Computed values

Al3La4O10 in I4/mmm, tetragonal was studied in r²SCAN, where its unscreened free-electron (Drude) plasma energy equals 1.59 eV, its lowest bare plasma energy over all polarisations equals 0.38 eV, its lowest plasmon energy equals 0.71 eV, its interband absorption edge equals 0.78 eV, its transparency bandwidth above the plasmon resonance equals 0.08 eV and its opaque-surface solar absorptance α_sol equals 84 %.